Simulation summary

| Crystal | Space group | Theory | Reflectance dip wavelength [nm] | Reflectance at the dip [%] |
|---|---|---|---|---|
| Ag$_6$InSb | P4/mmm | r2SCAN meta-GGA | 530 | 60 |
| VZnGa | P4/nmm | r2SCAN meta-GGA | 610 | 58 |
| ScTiRh | P4/nmm | r2SCAN meta-GGA | 720 | 57 |
| ZrNiCuIn | F$\bar{4}$3m | r2SCAN meta-GGA | 520 | 39 |
| Sr$_2$Ni$_2$Si | R$\bar{3}$m | r2SCAN+rVV10 | 520 | 36 |
| Sc$_3$Pd$_2$CuIn$_3$ | P$\bar{6}$2m | r2SCAN meta-GGA | 440 | 44 |
| LaSbAs$_2$ | Cm | r2SCAN+rVV10 | 400 | 47 |
| ScZrIrAg | F-43m | r2SCAN meta-GGA | 440 | 31 |
| Ba$_6$Ag$_5$Sn | Immm | r2SCAN meta-GGA | 610 | 32 |
| ZnPt$_3$O$_8$ | R$\bar{3}$m | r2SCAN+rVV10 | 630 | 18 |
| K$_2$PdVSe$_4$ | Fddd | r2SCAN+rVV10 | 480 | 24 |
| Mg3Ni2In4 | C2/m | r2SCAN meta-GGA | 510 | 65 |